First-principles data

- HfNbO₈Ti₂ in Immm: r²SCAN+rVV10 D(E) averaged from about 0.4 eV below to about 0.4 eV above EF 0.286 states/eV per atom, spin polarization near the Fermi level 62.70 %, maximum site-projected spin moment 0.296 μB
- NSeTi₃ in Cmcm: DFT-r2SCAN lattice parameter a 3.244 angstrom, b-axis length 10.58 angstrom, lattice parameter c 7.811 angstrom
- Sc₂Se₃ (scandium(III) selenide) in P-3m1: HSE06+D3 calculated band gap 2.08 eV; vs measured: Sc2Se3 (Fddd): band gap 2.13 eV
- Co₄Ni in Immm, (001) surface plane, film 6.1 angstroms in thickness: DFT-r2SCAN vacuum work function 4.50 eV
- O₇SeTe₂, Bi_Te center in a sheet, substituted fraction x = 1/8: mBEEF electron affinity χ 8.06 eV
- Sc3RhAl3Si2 in P-62m: DFT-PBEsol minimum optical phonon frequency ω_min at the Γ point (imaginary modes negative) 164.1 cm^-1
- GeO₈Zr₃ in I-42m, neutral Liᵢ center, cell size N_atoms = 24: DFT-HSE06 calculated largest energy gap near the Fermi level 4.982 eV, calculated energy gap between occupied and unoccupied states 0.345 eV, total spin moment ms of the cell 1 μB, maximum site-projected spin moment 0.272 μB
- Heusler ScPd2Sn in Fm-3m, (110) surface, 4.6 Å film: r²SCAN+SOC vacuum work function 3.84 eV
- Ag₃Ga₈Y₃ in C2/m: AM05 D(E) averaged from about 0.4 eV below to about 0.4 eV above EF 0.289 states/eV per atom
- Cd₂S₂SeZn in Cm, neutral V_Se center (site 2 of 2), cell size N_atoms = 24: DFT-HSE06 calculated largest energy gap near the Fermi level 2.124 eV, calculated energy gap between occupied and unoccupied states 2.124 eV
- AlIr₂TiY in I-4m2, (100) surface plane, film 4.0 angstroms in thickness: DFT-r2SCAN mean nearest-neighbor separation 2.496 angstrom, film thickness (nucleus to nucleus) 2.130 angstrom, shortest interatomic distance d_min 2.411 angstrom
- In₂OSc₄ in I4/mmm, neutral Sc_In center, 35-atom host supercell, chemical potentials taken from the elemental phases: PET-OMAD-S (machine-learned potential) E_form 2.43 eV
- Ti2MoMn3 in P4/mmm: DFT-r2SCAN minimum optical phonon frequency ω_min at the Γ point (imaginary modes negative) 115.3 cm^-1
- FeNbRu₂ in P4/mmm, (110) surface plane, film 8.8 angstroms in thickness: DFT-PBEsol surface formation energy 2.49 J/m^2
- Al₂Ga₆P₇Sb in P1, Mg_Al center (next to 2 P and 2 Sb), substituted fraction x = 1/4: DFT-r2SCAN lattice parameter a 3.865 angstrom, b-axis length 8.832 angstrom, lattice parameter c 10.45 angstrom, average bond length at the dopant site (4 nearest neighbors) 2.588 angstrom, relative change in volume per atom 0.418 %
- GaInS₂Se in Cm, (010) surface plane, film 7.6 angstroms in thickness: r²SCAN+SOC ionization potential (IP) 6.47 eV
- AsNiZn in F-43m, In_Zn center, substituted fraction x = 1/8: MS-PBEl (remark: doubtful: it includes the strain energy of another functional's geometry) ΔE_sub 0.32 eV
- AuCu₅Ga₆Mn₆ in C2/m, near configuration: DFT-HSE06 (remark: doubtful: it includes the strain energy of another functional's geometry) pair association energy (negative favors association) -0.047 eV
- AgAu₃ in P6₃/mmc, neutral V_Ag center, Ag-rich case, periodic cell with 24 atoms: TM E_form 1.19 eV
- Ga3AlPAs3 in P3m1, (11-20) surface, 7.9 Å film: HISS+SOC calculated band gap 2.34 eV
- HfZr3Ir4Sn4 in Pm: DFT-PBEsol formation energy -0.62 eV per atom
- wurtzite-stannite Ag₂HgS₄Sn, Bi_Sn center, substituted fraction x = 1/4: DFT-r2SCAN calculated largest energy gap near the Fermi level 0.443 eV, calculated energy gap between occupied and unoccupied states 0.020 eV; vs measured: undoped Ag2HgS4Sn (wurtzite-stannite, Pmn21): band gap 1.32 eV
- RbLiZnO2 in C2/m, (110) surface, 12.7 Å film: HISS calculated band gap 3.53 eV
- rutile vanadium dioxide in P4₂/mnm, Ir_V center, substituted fraction x = 1/8: DFT-r2SCAN D(E) averaged from about 0.4 eV below to about 0.4 eV above EF 0.338 states/eV per atom, spin polarization near the Fermi level 96.67 %, total spin moment ms of the cell 6 μB, maximum site-projected spin moment 1.028 μB
- MoN₂Na₄O₂ in P-1, F_O center (4-fold site), substituted fraction x = 1/8: DFT-PBEsol total spin moment ms of the cell 1 μB
- Al2O3 in Pbcn, Co substituting for Al, 1 in 16: r²SCAN+rVV10 ΔE_sub 5.04 eV
- Ag₇AuSn in Imm2: vdW-DF2 D(E) averaged from about 0.4 eV below to about 0.4 eV above EF 0.293 states/eV per atom, mixing energy relative to Au₈Sn and Ag₈Sn in the I4/mmm structure -16.62 meV atom⁻¹
- Al₈CuMoTa in Cm, neutral Cu_Al center (next to 8 Al, 1 Mo and 3 Ta), 33-atom host supercell, chemical potentials taken from the elemental phases: DFT-PBEsol E_form 0.46 eV
- AlGa₂Zr in I-4m2, (100) surface plane, film 3.9 angstroms in thickness: DFT-PBEsol calculated band gap 0.00 eV
- Y4Ir3Cu in P4/mmm: DFT-r2SCAN volume per atom 20.2 Å³ per atom
- BSe (boron monoselenide) in R-3m, ultrathin sheet, 4-layer slab: HSE12 absorbed-to-incident intensity ratio I_abs/I0 at 589 nm (free-standing film) 0.000 %, absorbed-to-incident intensity ratio I_abs/I0 at 193 nm (free-standing film) 38.54 %
- CrV₃ in Immm, (010) surface plane, film 8.3 angstroms in thickness: DFT-PBEsol calculated band gap 0.00 eV